DFT results

RhZnGa [#62]
functional: r²SCAN
net spin moment: 0.00 Bohr magnetons per atom